Computed values

When Pb3SSeTe3Zn2 in #8 is calculated with HSE06 hybrid DFT, the theoretical band gap is 1.25 eV.

We ran HSE12s on CuPbTi2 in #123 and found that its theoretical band gap is 0.00 eV.

We ran HSE06 hybrid DFT on Ag2HfP2 in #164 (remark: doubtful) and found that its theoretical band gap is 0.30 eV.

When rutile O2V is calculated with N12, the theoretical band gap is 0.00 eV. Measurements on O2V (P21/c) find a band gap of 0.6 eV (298 K).